1. amorphous oxide with a metal composition of In:Ga:Zn = 1:2:1, O atom (neighbours Ga at 1.79 Å (which has 3 O), Ga at 1.87 Å (4 O), Zn at 2.01 Å (4 O); 3.62 Å from the defect) at an O vacancy (charge +2; the missing O was bonded to 1 In, 1 Ga and 1 Zn; nearest metals In at 2.1 Å, Zn at 2.3 Å, Ga at 2.6 Å, Ga at 3.7 Å and Ga at 3.9 Å): LAK with a full core hole on r2SCAN geometries (remark: such values missed their lab check; a learned potential made the glass) ΔE_onset (O K-edge XAS, relative to the same atom without the defect) -0.58 eV, centre-of-gravity shift of the O K-edge absorption spectrum with respect to the same atom in the defect-free cell -0.28 eV
2. amorphous In-Ga mixed oxide with a molar In-to-Ga ratio of 1:1, O atom (of those within 4 Å) whose 1s level changes most at an O vacancy (charge 0): r2SCAN with half a core hole (remark: such values missed their lab check; a learned potential made the glass; some sites may ionize in a larger cell; some sites aren't minima in HSE06; some sites include a lasting rearrangement of the glass) mean change in the O K-edge absorption threshold of each atom on introducing the defect, over the 5 O atoms bonded to 3 Ga -0.40 eV, O K-edge XAS onset shift vs. the same atom without the defect (mean of the 11 sites with 2 In and 1 Ga nearest neighbors) -0.46 eV, O K-edge XAS onset shift vs. the same atom without the defect (mean of the 3 sites with 2 In and 2 Ga nearest neighbors) -0.62 eV, mean change in the O K-edge absorption threshold of each atom on introducing the defect, over the 3 O atoms bonded to 3 In -0.31 eV, O K-edge XAS onset shift vs. the same atom without the defect (mean of the 3 sites with 3 In and 1 Ga nearest neighbors) -0.46 eV, O K-edge XAS onset shift vs. the same atom without the defect (mean of the 5 sites with 1 In and 2 Ga nearest neighbors) -0.16 eV
3. melt-quenched amorphous InGaZnO4 (quench rate 3 K/ps), O atom (of a hydroxyl; neighbours Ga at 1.95 Å (which has 5 O), In at 2.12 Å (6 O); H at 0.982 Å; 0.98 Å from the defect) at interstitial H (charge +1; as a hydroxyl; nearest metals Ga at 2.3 Å, Ga at 2.6 Å, In at 2.8 Å, Zn at 2.9 Å and In at 3.0 Å): r2SCAN with a full core hole (remark: such values missed their lab check; a learned potential made the glass; includes a lasting rearrangement of the glass) ΔE_onset (O K-edge XAS, relative to the same atom without the defect) 1.74 eV, centre-of-gravity shift of the O K-edge absorption spectrum with respect to the same atom in the defect-free cell 1.32 eV
4. amorphous In-Ga oxide (In:Ga = 1:2), O atom (of a hydroxyl; neighbours Ga at 2.00 Å (which has 5 O), In at 2.19 Å (5 O), In at 2.40 Å (6 O); H at 0.986 Å; 0.99 Å from the defect) at interstitial H (charge +1; as a hydroxyl; nearest metals Ga at 2.5 Å, In at 2.6 Å, Ga at 2.6 Å, In at 2.7 Å and In at 2.9 Å): r2SCAN with a full core hole (remark: such values missed their lab check; a learned potential made the glass) ΔE_onset (O K-edge XAS, relative to the same atom without the defect) 1.90 eV, centre-of-gravity shift of the O K-edge absorption spectrum with respect to the same atom in the defect-free cell 0.79 eV
5. amorphous In-Ga mixed oxide with a molar In-to-Ga ratio of 1:5, O atom (neighbours Ga at 1.84 Å (which has 4 O), Ga at 1.98 Å (3 O), In at 2.22 Å (6 O); 3.14 Å from the defect) at an O vacancy (charge 0; the missing O was bonded to 1 In and 2 Ga; nearest metals In at 1.8 Å, Ga at 1.8 Å, Ga at 3.0 Å, Ga at 3.1 Å and Ga at 3.5 Å): r2SCAN with half a core hole (remark: such values missed their lab check; a learned potential made the glass) ΔE_onset (O K-edge XAS, relative to the same atom without the defect) -0.80 eV, centre-of-gravity shift of the O K-edge absorption spectrum with respect to the same atom in the defect-free cell -0.01 eV
6. amorphous oxide with a metal composition of In:Ga:Zn = 2:1:3, O atom (neighbours Zn at 1.93 Å (which has 4 O), Zn at 1.96 Å (4 O), Zn at 2.00 Å (4 O), In at 2.29 Å (5 O); 2.48 Å from the defect) at an O vacancy (charge +2; the missing O was bonded to 1 In, 1 Ga and 2 Zn; nearest metals Zn at 2.1 Å, Zn at 2.1 Å, In at 2.4 Å, Ga at 2.6 Å and In at 3.0 Å): r2SCAN with a full core hole (remark: such values missed their lab check; a learned potential made the glass) ΔE_onset (O K-edge XAS, relative to the same atom without the defect) -0.03 eV, centre-of-gravity shift of the O K-edge absorption spectrum with respect to the same atom in the defect-free cell 0.08 eV
7. amorphous In-Zn mixed oxide with a molar In-to-Zn ratio of 2:1, O atom (of a hydroxyl; neighbours Zn at 2.02 Å (which has 4 O), Zn at 2.09 Å (4 O), In at 2.33 Å (6 O); H at 0.967 Å; 0.97 Å from the defect) at interstitial H (charge +1; as a hydroxyl; nearest metals Zn at 2.4 Å, Zn at 2.5 Å, Zn at 2.5 Å, In at 2.8 Å and Zn at 2.9 Å): r2SCAN with a full core hole (remark: such values missed their lab check; a learned potential made the glass) ΔE_onset (O K-edge XAS, relative to the same atom without the defect) 1.01 eV, centre-of-gravity shift of the O K-edge absorption spectrum with respect to the same atom in the defect-free cell 0.81 eV
8. amorphous oxide with a metal composition of In:Ga:Zn = 3:1:2, O atom (neighbours Zn at 2.05 Å (which has 4 O), In at 2.08 Å (5 O), In at 2.13 Å (5 O), Zn at 2.21 Å (4 O); 2.48 Å from the defect) at an O vacancy (charge +2; the missing O was bonded to 2 In and 1 Zn; nearest metals Zn at 2.2 Å, In at 2.3 Å, In at 2.4 Å, Zn at 2.7 Å and In at 3.0 Å): LAK with a full core hole on r2SCAN geometries (remark: such values missed their lab check; a learned potential made the glass; includes a lasting rearrangement of the glass) ΔE_onset (O K-edge XAS, relative to the same atom without the defect) -0.12 eV, centre-of-gravity shift of the O K-edge absorption spectrum with respect to the same atom in the defect-free cell -0.13 eV
9. amorphous oxide with a metal composition of In:Ga:Zn = 2:3:1, O atom (neighbours Ga at 1.87 Å (which has 4 O), In at 2.15 Å (5 O), In at 2.18 Å (6 O); 2.6 Å from the defect) at an O vacancy (charge +2; the missing O was bonded to 1 In and 2 Ga; nearest metals Ga at 2.2 Å, In at 2.3 Å, Ga at 2.4 Å, Ga at 3.4 Å and Zn at 3.5 Å): r2SCAN with a full core hole (remark: such values missed their lab check; a learned potential made the glass) ΔE_onset (O K-edge XAS, relative to the same atom without the defect) 0.14 eV, centre-of-gravity shift of the O K-edge absorption spectrum with respect to the same atom in the defect-free cell -0.29 eV
10. amorphous oxide with a metal composition of In:Ga:Zn = 5:1:6, O atom (of a hydroxyl; neighbours In at 2.24 Å (which has 6 O), In at 2.28 Å (6 O), In at 2.34 Å (6 O); H at 0.996 Å; 1.0 Å from the defect) at interstitial H (charge +1; as a hydroxyl; nearest metals Zn at 2.4 Å, In at 2.5 Å, In at 2.6 Å, In at 2.7 Å and In at 3.0 Å): r2SCAN with half a core hole (remark: such values missed their lab check; a learned potential made the glass; the structure isn't a minimum in HSE06) ΔE_onset (O K-edge XAS, relative to the same atom without the defect) 1.92 eV, centre-of-gravity shift of the O K-edge absorption spectrum with respect to the same atom in the defect-free cell 1.68 eV
11. amorphous In-Ga mixed oxide with a molar In-to-Ga ratio of 3:1, O atom (neighbours Ga at 1.85 Å (which has 4 O), In at 2.14 Å (5 O), In at 2.18 Å (5 O); 2.61 Å from the defect) at an O vacancy (charge 0; the missing O was bonded to 3 In and 1 Ga; nearest metals In at 1.5 Å, In at 2.4 Å, Ga at 2.5 Å, In at 2.6 Å and In at 2.8 Å): r2SCAN with a full core hole (remark: such values missed their lab check; a learned potential made the glass; it may ionize in a larger cell; includes a lasting rearrangement of the glass) ΔE_onset (O K-edge XAS, relative to the same atom without the defect) 0.01 eV, centre-of-gravity shift of the O K-edge absorption spectrum with respect to the same atom in the defect-free cell 0.00 eV
12. amorphous oxide with a metal composition of In:Ga:Zn = 1:3:6, hydroxyl's O at interstitial H (charge +1): LAK with a full core hole on r2SCAN geometries (remark: such values missed their lab check; a learned potential made the glass; some sites aren't minima in HSE06; some sites include a lasting rearrangement of the glass) O K-edge XAS onset shift vs. the same atom without the defect (mean of the 3 sites with 1 In and 1 Zn nearest neighbors) 1.87 eV, O K-edge XAS onset shift vs. the same atom without the defect (mean of the 6 sites with 1 In and 2 Zn nearest neighbors) 1.73 eV, mean change in the O K-edge absorption threshold of each atom on introducing the defect, over the 8 O atoms bonded to 3 Zn 2.00 eV, ⟨ΔE_centroid⟩ (O K-edge XAS, same atom with defect minus without, mean over 31 sites) 0.96 eV, shift in the centre of gravity of the O K-edge absorption with respect to the same atom in the absence of the defect, minimum across 31 sites 0.57 eV, defect-induced shift of the O K-edge XAS centroid for the same atom (highest of 31 sites) 1.43 eV